Crystal, Case, Functional, Remark, Activation energy of the vacancy hop relative to that of Ni itself (difference in barriers minus vacancy binding) [eV]
substitutional Ta on the Ni site in amorphous Ni55W45, avg. over sites, PBEsol on r2SCAN geometries, the same calculation in r2SCAN missed its lab check; a learned potential made the glass; only 1 site gave a value; sites were chosen for an easy hop of the host's atom, -0.79